[PET-OMat-S (machine-learned potential)] CuGaCl2I2 (P1), Br substituting for Cl (site 1 of 2), 1 in 12: substitution energy = 0.42 eV
[PET-MAD-S 1.6 (machine-learned potential)] Ba-Ag-Sn compound Ba5Ag2Sn (Fmmm), substitutional Pd on the Ag site, 1 in 8: substitution energy = -0.70 eV
[PBEsol] Pd9Cu2Zn (P4/mmm), Al substituting for Zn, 1 in 4: substitution energy = -1.24 eV
[PET-MAD-S 1.6 (machine-learned potential)] Ti-W-Ni compound Ti2WNi (Fm-3m), substitutional Mo on the Ti site, 1 in 16: substitution energy = 0.16 eV
[HSE06] Fe3O4 (Amm2), Ca substituting for Fe (site 1 of 2), 1 in 18 (remark: doubtful: it includes the strain energy of another functional's geometry): substitution energy = -3.99 eV
[HSE06] Y-Pt-Ga compound Y6Pt13Ga4 (Im-3m), substitutional Zn on the Pt site (next to 6 Y), 1 in 26: substitution energy = 2.75 eV
[PBEsol] Co-Pt compound CoPt2 (P-62m), substitutional Cu on the Pt site (12-fold site), 1 in 18: substitution energy = 0.15 eV
[PET-OMat-S+D3(BJ) (machine-learned potential)] Ga7AlN6P2 (Cm), substitutional Si on the P site (next to 1 Al and 3 Ga), 1 in 4: substitution energy = 1.86 eV
[r²SCAN] Cu2HgGeSe2Te2 (C2), substitutional As on the Te site, 1 in 8: substitution energy = 0.48 eV
[r²SCAN] stannite CZTS, substitutional Se on the Sn site, 1 in 4: substitution energy = 2.92 eV
[HSE06] Ti-Nb-Co-Al compound TiNbCo4Al2 (P-4m2), substitutional Ta on the Ti site, 1 in 4: substitution energy = 0.68 eV
[HSE06] CaRh2GaGe (I4mm), Zn substituting for Ga, 1 in 5: substitution energy = 0.93 eV